DFT results

a single Co adatom at a close-packed step of fcc Co(100)
functional: transition-state theory on r2SCAN+rVV10 with RPBE's prefactor
remark: this method missed its lab check on barriers
rate per path of hopping on the terrace (25 °C): 67 s⁻¹
rate per path of hopping on the terrace (100 °C): 9500 s⁻¹
rate per path of hopping on the terrace (250 °C): 2.7e+06 s⁻¹
rate per path of hopping on the terrace (400 °C): 6.2e+07 s⁻¹

Fe monomer at an A step (square microfacet) on Rh(111)
functional: transition-state theory on PBEsol
remark: the same calculation in r2SCAN+rVV10 missed its lab check on barriers
rate per path of hopping on the terrace (25 °C): 6.6e+08 s⁻¹
rate per path of hopping on the terrace (100 °C): 3.6e+09 s⁻¹
rate per path of hopping on the terrace (250 °C): 2.4e+10 s⁻¹
rate per path of hopping on the terrace (400 °C): 7e+10 s⁻¹

single Ti adatom at a close-packed step on the W(110) surface
functional: transition-state theory on RPBE with r2SCAN+rVV10's prefactor
remark: the same calculation in r2SCAN+rVV10 missed its lab check on barriers
rate per path of hopping on the terrace (25 °C): 16000 s⁻¹
rate per path of hopping on the terrace (100 °C): 760000 s⁻¹
rate per path of hopping on the terrace (250 °C): 6e+07 s⁻¹
rate per path of hopping on the terrace (400 °C): 6.8e+08 s⁻¹

lone In adatom on stepped Pd(111) at the B step (triangular microfacet)
functional: transition-state theory on PBEsol
remark: the same calculation in r2SCAN+rVV10 missed its lab check on barriers; the program warned about an electronic state; only a scale, as the barrier is under 3 kT
rate per path of hopping on the terrace (250 °C): 1.6e+11 s⁻¹
rate per path of hopping on the terrace (400 °C): 2.5e+11 s⁻¹

isolated hafnium adatom at an A step on Hf(0001)
functional: transition-state theory on r2SCAN+rVV10 with PBEsol's prefactor
remark: this method missed its lab check on barriers; the slab's magnetism may be an artefact; only a scale, as the barrier is under 3 kT
rate per path of hopping on the terrace (25 °C): 1e+11 s⁻¹
rate per path of hopping on the terrace (100 °C): 1.6e+11 s⁻¹
rate per path of hopping on the terrace (250 °C): 2.7e+11 s⁻¹
rate per path of hopping on the terrace (400 °C): 3.6e+11 s⁻¹

lone Ti adatom on stepped Ag(111) at the B step (triangular microfacet)
functional: transition-state theory on RPBE with r2SCAN+rVV10's prefactor
remark: the same calculation in r2SCAN+rVV10 missed its lab check on barriers; the adatom is metastable, as it's lower once it enters or rearranges the surface; only a scale, as the barrier is under 3 kT
rate per path of hopping on the terrace (25 °C): 6.1e+11 s⁻¹
rate per path of hopping on the terrace (100 °C): 7.4e+11 s⁻¹
rate per path of hopping on the terrace (250 °C): 9.3e+11 s⁻¹
rate per path of hopping on the terrace (400 °C): 1.1e+12 s⁻¹

single Ir adatom at a B-type step on Ir(111) with Ta in every other edge site
functional: transition-state theory on r2SCAN+rVV10
remark: this method missed its lab check on barriers; the added element's arrangement is assumed
rate per path of hopping on the terrace (25 °C): 67000 s⁻¹
rate per path of hopping on the terrace (100 °C): 2.2e+06 s⁻¹

Pt monomer at an A step (square microfacet) on Au(111)
functional: transition-state theory on PBEsol with r2SCAN+rVV10's prefactor
remark: the same calculation in r2SCAN+rVV10 missed its lab check on barriers
rate per path of hopping on the terrace (25 °C): 2e+09 s⁻¹
rate per path of hopping on the terrace (100 °C): 7.6e+09 s⁻¹
rate per path of hopping on the terrace (250 °C): 3.5e+10 s⁻¹